Simulation summary

Formula & System & Method & Remark & Result \\
\hline
substitutional As impurity at a lattice site 4.6 Å beneath the (100) surface of W & - & RPBE on rescaled rev-vdW-DF2 geometries & the same calculation in rev-vdW-DF2 missed its lab check on pure metals & substitution energy of As for W (As referenced to gas-phase AsH$_{3}$ minus 3/2 H$_{2}$, W to solid W) 1.82 eV \\
O in place of one Si atom in the top plane of the Si-terminated PtSi(011) surface & axes b < a < c, O relaxes off the site & BEEF-vdW on rescaled rev-vdW-DF2 geometries & the same calculation in rev-vdW-DF2 missed its lab check on pure metals; a host atom moved far off its site; metastable, as the impurity lies lower away from the site & O-for-Si substitutional energy with μ(O) = E(H$_{2}$O, gas) − E(H$_{2}$, gas) and μ(Si) = E(solid Si) per atom 1.06 eV; seg. energy (ref. like site at depth 5.1 Å, negative favors this site) -1.65 eV \\
H in place of one Al atom 4.4 Å below the Al/Ir-terminated IrAl(110) surface & H sits at the side of the vacancy, whose formation is included & BEEF-vdW on rescaled rev-vdW-DF2 geometries & the same calculation in rev-vdW-DF2 missed its lab check on pure metals & substitution energy (H taken from gaseous ½ H2, Al returned to solid Al) 2.91 eV \\
O in place of one Rh atom in the top plane of the Rh(111) surface & O relaxes off the site & BEEF-vdW on rescaled rev-vdW-DF2 geometries & the same calculation in rev-vdW-DF2 missed its lab check on pure metals & O-for-Rh substitutional energy with μ(O) = E(H$_{2}$O, gas) − E(H$_{2}$, gas) and μ(Rh) = E(solid Rh) per atom 1.67 eV; seg. energy (ref. like site at depth 4.3 Å, negative favors this site) -2.01 eV \\
Si-terminated NiSi$_{2}$(111) slab with one Ti atom substituted for Si in its uppermost atomic plane & Ti relaxes off the site & RPBE on rescaled rev-vdW-DF2 geometries & the same calculation in rev-vdW-DF2 missed its lab check on pure metals & substitution energy of Ti for Si relative to bulk Ti and bulk Si -0.29 eV; seg. energy (ref. like site at depth 4.6 Å, negative favors this site) 0.21 eV \\
substitutional I impurity at a lattice site 4.5 Å beneath the (111) surface of Pd & - & BEEF-vdW on rescaled rev-vdW-DF2 geometries & the same calculation in rev-vdW-DF2 missed its lab check on pure metals & substitution energy ΔE$_{sub}$ (I source: HI gas minus 0.5 H$_{2}$, Pd sink: solid Pd) 0.28 eV \\
I_Ru in the first atomic plane of stepped Ru(10$\bar{1}$5) & I relaxes off the site & RPBE on rescaled rev-vdW-DF2 geometries & the same calculation in rev-vdW-DF2 missed its lab check on pure metals & substitution energy ΔE$_{sub}$ (I source: HI gas minus 0.5 H$_{2}$, Ru sink: solid Ru) -1.43 eV; seg. energy (ref. like site at depth 3.9 Å, negative favors this site) -5.53 eV \\
O_Ti in γ-TiAl(110) (Al termination, site depth 4.2 Å) & indices of the four-atom cell, O relaxes off the site & RPBE on rescaled rev-vdW-DF2 geometries & the same calculation in rev-vdW-DF2 missed its lab check on pure metals & O-for-Ti substitutional energy with μ(O) = E(H$_{2}$O, gas) − E(H$_{2}$, gas) and μ(Ti) = E(solid Ti) per atom 0.60 eV \\
one arsenic atom incorporated in delta-phase Ni$_{2}$Si at the nickel lattice site 0.7 Å below the (100) surface terminated by nickel & axes b < a < c, As relaxes off the site & r²SCAN+rVV10 on rescaled rev-vdW-DF2 geometries & the same calculation in rev-vdW-DF2 missed its lab check on pure metals; the clean slab may be magnetic & incorporation energy of As in place of Ni (As supplied by gaseous AsH$_{3}$ minus 3/2 H$_{2}$, removed atom added to the ferromagnetic Ni crystal) -0.60 eV \\
one Cl atom filling a single Si vacancy 2.5 Å beneath the Ni/Si-terminated (111) facet of NiSi & axes b < a < c & BEEF-vdW on rescaled rev-vdW-DF2 geometries & the same calculation in rev-vdW-DF2 missed its lab check on pure metals & substitution energy ΔE$_{sub}$ (Cl source: HCl gas minus 0.5 H$_{2}$, Si sink: solid Si) 3.20 eV; seg. energy (ref. like site at depth 4.9 Å, negative favors this site) 0.06 eV \\
single Br_Al defect in the first atomic layer of CoAl(110) (Al/Co termination) & Br relaxes off the site & BEEF-vdW on rescaled rev-vdW-DF2 geometries & the same calculation in rev-vdW-DF2 missed its lab check on pure metals & substitution energy ΔE$_{sub}$ (Br source: HBr gas minus 0.5 H$_{2}$, Al sink: solid Al) 1.06 eV; seg. energy (ref. like site at depth 4.1 Å, negative favors this site) -4.69 eV \\
Ag-substituted Al$_{3}$Ta(110) (Al-terminated, one Al → Ag, site depth 4.0 Å) & - & r²SCAN+rVV10 on rescaled rev-vdW-DF2 geometries & the same calculation in rev-vdW-DF2 missed its lab check on pure metals & substitution energy of Ag for Al relative to bulk Ag and bulk Al 1.51 eV \\
substitutional Al at the W site 5.1 Å below the Si-terminated (112) surface of tetragonal WSi$_{2}$ & - & BEEF-vdW on rescaled rev-vdW-DF2 geometries & the same calculation in rev-vdW-DF2 missed its lab check on pure metals & substitution energy of Al for W relative to bulk Al and bulk W 2.25 eV \\
single F_Si defect in the first atomic layer of Ti$_{5}$Si$_{3}$(0001) (Si/Ti termination) & F relaxes off the site & RPBE on rescaled rev-vdW-DF2 geometries & the same calculation in rev-vdW-DF2 missed its lab check on pure metals; metastable, as the impurity lies over 1 eV lower away from the site & substitution energy ΔE$_{sub}$ (F source: HF gas minus 0.5 H$_{2}$, Si sink: solid Si) 0.35 eV \\
Ga in place of one Si atom in the top plane of the Si-terminated CoSi2(111) surface & - & RPBE on rescaled rev-vdW-DF2 geometries & the same calculation in rev-vdW-DF2 missed its lab check on pure metals; the thin clean slab is slightly more stable with its upper planes slid & substitution energy of Ga for Si (Ga referenced to gas-phase GaH$_{3}$ minus 3/2 H$_{2}$, Si to solid Si) -0.91 eV; seg. energy (ref. like site at depth 6.1 Å, negative favors this site) -0.42 eV \\
B in place of one Ti atom in the top plane of the Si/Ti-terminated C54-TiSi2(131) surface & axes a < b < c, B relaxes off the site & RPBE on rescaled rev-vdW-DF2 geometries & the same calculation in rev-vdW-DF2 missed its lab check on pure metals; metastable, as the impurity lies lower away from the site & substitution energy of B for Ti (B referenced to gas-phase BH$_{3}$ minus 3/2 H$_{2}$, Ti to solid Ti) 1.69 eV \\
one B atom filling a single Rh vacancy 2.3 Å beneath the Al/Rh-terminated (110) facet of RhAl & B relaxes off the site & r²SCAN+rVV10 on rescaled rev-vdW-DF2 geometries & the same calculation in rev-vdW-DF2 missed its lab check on pure metals & substitution energy of B for Rh (B referenced to gas-phase BH$_{3}$ minus 3/2 H$_{2}$, Rh to solid Rh) 2.61 eV; seg. energy (ref. like site at depth 4.3 Å, negative favors this site) -1.22 eV \\
O in place of one Si atom 4.5 Å below the Si-terminated hexagonal MoSi2(10-11) surface & O relaxes off the site & RPBE on rescaled rev-vdW-DF2 geometries & the same calculation in rev-vdW-DF2 missed its lab check on pure metals & O-for-Si substitutional energy with μ(O) = E(H$_{2}$O, gas) − E(H$_{2}$, gas) and μ(Si) = E(solid Si) per atom 3.44 eV \\
B in place of one Si atom 1.9 Å below the Si-terminated NbSi2(10-12) surface & - & BEEF-vdW on rescaled rev-vdW-DF2 geometries & the same calculation in rev-vdW-DF2 missed its lab check on pure metals & substitution energy of B for Si (B referenced to gas-phase BH$_{3}$ minus 3/2 H$_{2}$, Si to solid Si) 0.51 eV; seg. energy (ref. like site at depth 4.1 Å, negative favors this site) -0.28 eV \\
Sb_Ir in the first atomic plane of stepped Ir(211) & - & BEEF-vdW on rescaled rev-vdW-DF2 geometries & the same calculation in rev-vdW-DF2 missed its lab check on pure metals & substitution energy of Sb for Ir (Sb referenced to gas-phase SbH$_{3}$ minus 3/2 H$_{2}$, Ir to solid Ir) -3.58 eV; seg. energy (ref. like site at depth 4.6 Å, negative favors this site) -3.51 eV \\
Si on Ru's site in amorphous Ru70Ta30 & mean over sites & RPBE on r²SCAN geometries & not checked against measurements; a learned potential made the glass & site-substitution energy against elemental bulk Si and Ru -1.15 eV \\
C substituting for one Ni atom at a depth of 1.4 Å in Al-terminated NiAl(100) & C relaxes off the site & BEEF-vdW on rescaled rev-vdW-DF2 geometries & the same calculation in rev-vdW-DF2 missed its lab check on pure metals; the clean slab may be magnetic & reaction energy for replacing one Ni with C, consuming CH$_{4}$(g) and forming 2 H$_{2}$(g) and ferromagnetic Ni(s) 2.16 eV \\
S-substituted TaSi$_{2}$(10$\bar{1}$2) (Si-terminated, one Si → S, site depth 1.9 Å) & - & r²SCAN+rVV10 on rescaled rev-vdW-DF2 geometries & the same calculation in rev-vdW-DF2 missed its lab check on pure metals & S-for-Si substitutional energy with μ(S) = E(H$_{2}$S, gas) − E(H$_{2}$, gas) and μ(Si) = E(solid Si) per atom 0.33 eV; seg. energy (ref. like site at depth 4.2 Å, negative favors this site) -0.44 eV \\
one H atom filling a single Sc vacancy 4.9 Å beneath the Al/Sc-terminated (111) facet of Al$_{3}$Sc & H sits at the side of the vacancy, whose formation is included & BEEF-vdW on rescaled rev-vdW-DF2 geometries & the same calculation in rev-vdW-DF2 missed its lab check on pure metals & substitution energy (H taken from gaseous ½ H2, Sc returned to solid Sc) 3.09 eV \\